Computed values

GaZnPt6 in P4/mmm by r2SCAN -> field gradient Vzz (Zn) 0.17 ×10²¹ V/m², field gradient's asymmetry (Zn) 0.00, quadrupole coupling size (Zn) 0.508 MHz, highest NQR line (Zn) 0.152 MHz, field gradient Vzz (Ga) -0.17 ×10²¹ V/m², field gradient's asymmetry (Ga) 0.00
ZrPt6Zn in P4/mmm by r2SCAN -> field gradient Vzz (Zr) -0.55 ×10²¹ V/m², field gradient's asymmetry (Zr) 0.00, quadrupole coupling size (Zr) 2.34 MHz, highest NQR line (Zr) 0.702 MHz, field gradient Vzz (Zn) 0.44 ×10²¹ V/m², field gradient's asymmetry (Zn) 0.00
MnNi2PdN in P4/mmm by r2SCAN -> field gradient Vzz (Mn) -6.64 ×10²¹ V/m², field gradient's asymmetry (Mn) 0.00, quadrupole coupling size (Mn) 53.0 MHz, highest NQR line (Mn) 15.9 MHz, field gradient Vzz (Ni) 2.94 ×10²¹ V/m², field gradient's asymmetry (Ni) 0.53
MoZn3 in Pm-3m by r2SCAN -> field gradient Vzz (Mo) 0.00 ×10²¹ V/m², field gradient Vzz (Zn) 7.36 ×10²¹ V/m², field gradient's asymmetry (Zn) 0.00, quadrupole coupling size (Zn) 21.7 MHz, highest NQR line (Zn) 6.52 MHz